Simulation summary

r2SCAN+SOC predicts that the (001) surface of Cu2Sb (space group P4/nmm) (18.4 Å film) has a work function φ of 4.54 eV.
LDA gives Au2AlSn(11-20) (space group P-6m2, #187) (8.2 Å slab) a work function φ of 4.61 eV.
GGA-PBE predicts that a 2D form of Ge4TeS3Se4 (remark: doubtful) has a work function φ of 5.50 eV.
r²SCAN gives Ti2SeS(11-20) (space group P-6m2, #187) (9.8 Å slab) a work function φ of 3.83 eV.
GGA-PBE gives AuAgSn2(10-10) (space group P-3m1, #164) (3.7 Å slab) a work function φ of 4.30 eV.
PBE+rVV10L predicts that the (101) surface of Ni2B (space group I4/mcm) (4.9 Å film) has a work function φ of 5.02 eV.
GGA-PBEsol gives the (101) surface of γ-TiAl (space group P4/mmm) (11.5 Å film) a work function φ of 4.37 eV.
rSCAN gives a 2D form of Ta3NbSe8 a work function φ of 5.64 eV.
r2SCAN+rVV10 predicts that rutile-type OsO2(100) (11.2 Å slab) has a work function φ of 5.53 eV.
GGA-PBE predicts that dhcp Cu(0001) (14.7 Å slab) has a work function φ of 4.77 eV. As measured, Cu (Fm-3m) has a work function of 4.4 eV (clean surface).
r²SCAN predicts that NbCrC(100) (space group P4/nmm, #129) (6.2 Å slab) (remark: doubtful) has a work function φ of 3.84 eV.
SCAN predicts that MoIr(11-20) (space group P-6m2, #187) (9.6 Å slab) has a work function φ of 4.57 eV.